Calculated properties

We ran r2SCAN meta-GGA on Ba1 O4 Sn3 [#190] and found that its E_form is -1.89 eV/atom.
When Ag2 Be1 S4 Si1 [#1] is calculated with PET-OMAD-S (machine-learned potential), the E_form is -0.54 eV/atom.